First-principles data

When LiAsF$_6$ in #148 (start: HSE06) is calculated with G₀W₀@HSE06, the minimum direct energy gap E$_g$ from HSE06-based G₀W₀ is 12.03 eV and the E$_g$^dir − E$_g$ (HSE06+G0W0) is 0.01 eV.